Calculated properties

Crystal	Space group	System	Functional	Remark	Result
freestanding (001)-oriented Hf0.5Zr0.5O2 thin film 4 cation layers thick, cut from the ferroelectric orthorhombic Pca2_1 phase	-	[001] polar axis, Hf and Zr on alternating atomic planes, H2O adsorbed on both surfaces at 2 per 26 Å² each	r²SCAN+rVV10	not checked against measurements; it may have no barrier to the lower form; sensitive to the arrangement of H; only metastable; the k-mesh can miss a band edge	ionisation energy (polarization's positive face) 4.57 eV; ionisation energy (polarization's negative face) 5.13 eV; electron affinity (polarization's positive face) 0.81 eV; electron affinity (polarization's negative face) 1.37 eV; calculated band gap (counting any surface states) 3.8 eV
amorphous InGaO_x (In/Ga = 2/1)	-	O atom (bonded to 3 In and 1 Ga; 2.69 Å from the defect) at an O vacancy holding one H (charge -1; as H on metal; the missing O was bonded to 2 In and 2 Ga; nearest metals In at 1.9 Å, Ga at 2.1 Å, In at 2.2 Å, Ga at 2.3 Å and Ga at 3.4 Å)	r²SCAN	not checked against measurements; a learned potential made the glass; it may ionize in a larger cell; metals trap two of the electrons, and in HSE06 such forms are almost never as stable as charge +1; includes a lasting rearrangement of the glass; without the cell's charged background, about 0.2 eV higher per unit of positive charge; with the core hole its sign may differ	initial-state O 1s binding-energy shift (relative to its element's mean in the defect-free film) 0.33 eV; initial-state O 1s binding-energy shift (relative to the same atom without the defect) 0.20 eV
gaseous SnHEt2	-	name: diethylhydridotin	binary-encounter-Bethe (BEB) theory on G0W0 levels//ωB97X-D3(BJ)	not checked against measurements	electron-impact ionization rate coefficient (Maxwellian electrons, kT = 2 eV) 8.2e-16 m³/s; electron-impact ionization rate coefficient (Maxwellian electrons, kT = 3 eV) 5.3e-15 m³/s; electron-impact ionization rate coefficient (Maxwellian electrons, kT = 5 eV) 2.9e-14 m³/s; electron-impact ionization rate coefficient (Maxwellian electrons, kT = 10 eV) 1.4e-13 m³/s
2H-AlN	-	Zr_Al–Si_Al complex, charge +1, spin 1/2, about C1 symmetry, nucleus: Al with 4 N at 1.86 to 1.89 Å, 3.14 Å from the atom with the most spin	r²SCAN on HSE06 geometries	-	quadrupole coupling eQVzz/h of ²⁷Al -2.00 MHz; net spin on the atom (in its Voronoi cell) 0.011 electrons
H/Si(110) (H-capped everywhere but the reacting site)	-	band of the Si-Cl stretch of Cl bonded to Si (mixed with the motion of the slab's own bonds; one mode per cell) at the reacting site after the step SiCl4(g) → SiCl3* + Cl* (at two bonded surface atoms (bare Si and bare Si)), computational cell 1.3 nm² in area	r²SCAN+rVV10	not checked against measurements; the product may have lower forms	infrared intensity (per cell, field normal to the surface) 0.0 km/mol
Al1 C1 V2	P63/mmc	Pd diffusion via vacancies, occupying the Al lattice site, associated with a missing Al atom	RPBE on r²SCAN geometries	the same calculation in r2SCAN missed its lab check	activation energy of diffusion at a fixed vacancy concentration 0.92 eV
monoclinic ZrO2	-	Te_O, charge -1, spin 1/2, on the O site with 3 Zr at a mean 2.09 Å, about C1 symmetry, nucleus: O with 4 Zr at 2.14 to 2.28 Å, 2.25 Å from the atom with the most spin	PBEsol on HSE06 geometries	-	isotropic ¹⁷O hyperfine coupling a 2.16 MHz; axial ¹⁷O hyperfine coupling b (A∥ = a + 2b) -2.05 MHz; quadrupole coupling eQVzz/h of ¹⁷O -0.85 MHz; net spin on the atom (in its Voronoi cell) 0.027 electrons
CH3C-covered Al-terminated Ni2Al3(10-11)	-	slab area 1.21 × 10⁻¹⁴ cm² per cell	optB88-vdW//rev-vdW-DF2	not checked against measurements; the surface itself rearranges	mean formation energy per adsorbate (9.1 per nm², against CH4(g) and H2(g)) 2.04 eV
Si-N bond breaking by acid hydrolysis (H3O⁺ in water, Si3N4 cluster model SiF3-NHSiH3)	-	plus 2 explicit H2O, etchant conc. 1 M, proceeding associatively	LC-ωPBE-D3(BJ)/SMD//B3LYP-D4	this method missed its lab check; ωB97M-V's Si-N barriers are far below those from measured etch rates	Gibbs energy barrier at 25 °C (largest rise from the reactants or any minimum reached first) 56.6 kJ/mol; log10 of the Eyring rate per bond in s⁻¹ (25 °C, 1 mol/L of etchant) 2.9
normal spinel MgAl2O4	-	Ag_Mg	r²SCAN with HSE06 band edges	this method missed its lab check	highest stable charge 2 e; lowest stable charge -1 e
H-decorated V_N near the interface between Al2O3 and GaN(0001)	-	0.9 Å from the Al2O3/N-face GaN(000-1) interface (interface 2), on the GaN side	HISS	one site in one model; a metastable level in HSE06; the same calculation in HSE06 missed its lab check	transition level above valence band of GaN (+1/0) 2.89 eV
near-interface V_Ga, fully strained (pseudomorphic) In0.5Ga0.5As on InP(001)	-	in In0.5Ga0.5As, 8.1 Å from interface 1, bonded to 4 As atoms	HSE	one site in one model; the defect moves or rebonds away from this site; not converged with the cell's size; a broken-symmetry spin state; this method missed its lab check	effective correlation energy U (charge 0) -0.36 eV
BH2 adsorbed on Ir(111) precovered with 3.1 acac per nm²	-	1.61 nm² cell, acac: acetylacetonate	rev-vdW-DF2	the layer rearranges into a lower form than its reference; an adsorbed state may be short-lived; the layer has a lower arrangement that the search missed; the search may have missed a lower arrangement of the layer	shortest bond from adsorbate B to surface Ir 2.10 Å; shortest bond from adsorbate H to surface Ir 1.64 Å; longest B-H bond length within the adsorbate 1.50 Å
amorphous In-Ga-Zn oxide (In:Ga:Zn = 4:1:1)	-	In atom (bonded to 6 O at 2.08 to 2.62 Å), defect-free, quenched sample 7	LAK on r²SCAN geometries	such values missed their lab check, which had only other elements; a learned potential made the glass	quadrupole coupling C_Q of ¹¹⁵In -250 MHz
InMe3 adsorbed on β-Si3N4(0001) with 6.0 Cl and 6.0 NH per nm²	-	coverage 0.67 per nm², reacted: split into InC2H6Cl (with Cl from the surface, unbound) and CH3 (on Si), 1 In-C bond opened	ωB97M-V//r²SCAN+rVV10	not checked against measurements; other products may be lower	reactive adsorption energy from the gas (negative if exothermic) -1.30 eV
amorphous In-Ga-Zn-O (In:Ga:Zn = 3:1:1)	-	O atom (bonded to 4 In; 2.64 Å from the defect) at interstitial H (charge -1; as H on metal; nearest metals In at 1.7 Å, Ga at 2.4 Å, Ga at 2.9 Å, In at 2.9 Å and In at 3.2 Å)	r²SCAN	not checked against measurements; a learned potential made the glass; usually not the lowest form at this charge; without the cell's charged background, about 0.2 eV higher per unit of positive charge; with the core hole its sign may differ	initial-state O 1s binding-energy shift (relative to its element's mean in the defect-free film) -0.57 eV; initial-state O 1s binding-energy shift (relative to the same atom without the defect) -0.46 eV
ScF3(100) at its sixfold site	-	reaction Sc* + 3 F* + 2 CO(g) → Sc vacancy + ScF3(CO)2(g) at a top Sc atom (originally bonded to 6 F), 1.62 nm² cell	RPBE//r²SCAN+rVV10	not checked against measurements; includes a rearrangement of the surface; the vacancy's form may be peculiar to r2SCAN+rVV10	overall reaction energy per atom removed 3.46 eV
Rh atom inserted into amorphous GeO2	-	defect charge 0, ensemble average over cells	r²SCAN	not checked against measurements; a learned potential made the glass	barrier to migrate 10 Å from its lowest site 1.64 eV
GaN(0001) with OH on three in four of the top Ga atoms and H2O on the rest	-	recoil ejection of Ga(OH) from the surface, single trajectory, recoil energy 11.01 eV, whole Ga(OH) group kicked along the outward surface normal, 3 Ga–N bonds to the surface, group's Ga atom 2.34 Å below the topmost atom, 1.05 nm² cell, 0 K	r²SCAN molecular dynamics	-	rise of the Ga(OH) (at 11.8 fs) 0.57 Å; rise of the Ga(OH) (at 22.3 fs) 1.02 Å; rise of the Ga(OH) (at 37.3 fs) 1.54 Å; rise of the Ga(OH) (at 56.8 fs) 2.02 Å; rise of the Ga(OH) (at 82.3 fs) 2.52 Å; rise of the Ga(OH) (at 112.3 fs) 3.01 Å
clean 4H-SiC (11-20)	-	Cl atom (bonded to Si of the surface) of reacted SiCl4 (split into Cl3Si (on C and Si) and Cl (on Si)), adsorbed at an areal density of 0.93/nm²	r²SCAN on r²SCAN+rVV10 geometries	other products may be lower	Bader charge of Cl (ground state) -0.77 e; Bader charge of Cl (with the core hole, counting its charge) -0.03 e; adsorbate's gain of Bader electrons with the core hole (which overstates the charge transfer) 0.20
gas-phase oxidative insertion of Ir(Me-amd)(CO) into CH4 to form IrH(Me-amd)(CH3)(CO)	-	Me-amd: N,N'-dimethylacetamidinate	transition-state theory with Eckart tunneling on PW6B95-D3(BJ)//ωB97X-D3(BJ)	the same calculation in ωB97M-V missed its lab check on rates; in ωB97M-V at 300 °C it's limited by collisions, so only an upper bound; overstated, as the saddle lies below the reactants; may be far slower at low pressure	log10 of the rate constant in cm³ molecule⁻¹ s⁻¹ (100 °C, high-pressure limit) -9.2; log10 of the rate constant in cm³ molecule⁻¹ s⁻¹ (200 °C, high-pressure limit) -9.2; log10 of the rate constant in cm³ molecule⁻¹ s⁻¹ (300 °C, high-pressure limit) -9.2; log10 of the rate constant in cm³ molecule⁻¹ s⁻¹ (400 °C, high-pressure limit) -9.4
near-interfacial V_Si center in a Si4O5N2-on-Si(001) stack	-	3.3 Å into the Si from interface 2, at a site bonded to 4 Si	HSE	one site in one model; the carrier is trapped on other atoms nearby; its rebonding leaves an atom further out short of a bond; a broken-symmetry spin state	shortest distance across the vacancy, Si-Si (charge state -1) 2.47 Å; largest Hirshfeld spin of one atom, on Si (charge state -1) 0.64 μB
aqueous cleavage of the In-O bond of [In(OH)3-OSi(OH)3]⁻ (a cluster model of a silicate of In) by H2O2 (keeping its O-O bond)	-	plus 3 explicit H2O, etchant conc. 1 M, route beginning with attachment of the incoming group to the metal	ωB97M-V/SMD//B3LYP-D4	this method missed its lab check; includes the metal's uptake of water; the metal may hold too few waters; forms with a further bridge, which can be much lower, were left out	Gibbs energy of the product complex relative to the separated reactants (25 °C) 5.2 kJ/mol
one additional Rh atom in an H-free amorphous SiOC network with 9% C	-	mean over the most stable site of each cell	r²SCAN+rVV10 on r²SCAN geometries	not checked against measurements; the glass is a bond-switching model; inside a band	transition level above valence band (+3/+2) -0.52 eV
Hf1 N1	Fm-3m	freestanding 0.43-nm-diameter nanowire oriented along the [110] direction, Hf2N2 per period, 4 atoms in total	PBEsol on rescaled r²SCAN geometries	this method missed its lab check on elements' work functions; counted from a Fermi level inside its gap	work function 3.67 eV
H at an interstitial site in amorphous In-Sn-Zn oxide (In:Sn:Zn = 3:1:2 at. ratio)	-	E_F = E_CBM, μ = ½E(H2)	HSE06 (relaxed in HSE06)	a learned potential made the glass; not checked against measurements; some of its traps are shallow in r2SCAN, and may ionise in a larger cell	standard deviation over sites of the formation energy (charge -1) 0.25 eV
cleavage of SiHCl3* into SiHCl2* and Cl* on the (100) face of Co/Si-terminated CoSi predosed with 2.6 acac per square nanometre	-	1.56 nm² cell, acac: acetylacetonate	rev-vdW-DF2	a lower path may have been missed; DFT didn't follow the whole path	Si-Cl distance in the transition state (breaking bond) 2.35 Å; magnitude of the transition state's imaginary frequency (rigid slab) 82 cm-1; net Bader charge on the adsorbate in the transition state -0.66 e; zero-point correction to the forward barrier -0.02 eV
zinc-blende InP	F-43m	H_i–H_i complex, charge 0, D2d symmetry, local vibrational mode: the 3rd highest of 3, mainly a rattling of the whole H2 molecule	PBEsol at r²SCAN's lattice	-	harmonic wavenumber (64-site cell, one k-point) 533 cm-1
the reaction H2O* → OH* + H* on Si-terminated IrSi(011) (axes b < a < c) precovered with 5.1 OH per nm²	-	1.57 nm² cell	RPBE//rev-vdW-DF2	it binds differently on the clean surface	energy of the transition state less that on the clean surface, both relative to the gas 1.00 eV
reaction AlH2(hfac)* → AlH(hfac)* + H* on Al/Cu-terminated η2-CuAl(001) (axes b < c < a)	-	hfac: hexafluoroacetylacetonate	rev-vdW-DF2	this method puts whole depositions too far uphill	reaction energy (each species adsorbed separately) 0.06 eV
TiSi2	Cmcm	Al migration by the vacancy mechanism, on Si's site, paired with a vacancy of Si, axes a < c < b	optB86b-vdW on r²SCAN geometries	the same calculation in r2SCAN missed its lab check	activation energy of diffusion at a fixed vacancy concentration 0.68 eV
amorphous InGaO_x (In/Ga = 1/2)	-	O atom (bonded to 3 In and 1 Ga; 3.81 Å from the defect) at an O vacancy (charge 0; the missing O was bonded to 3 Ga; nearest metals Ga at 1.5 Å, Ga at 1.5 Å, Ga at 2.4 Å, Ga at 3.0 Å and Ga at 3.0 Å)	HSE06 on r²SCAN geometries	such values missed their lab check; a learned potential made the glass; the sign means little, as η is near 1	quadrupole coupling C_Q of ¹⁷O -1.93 MHz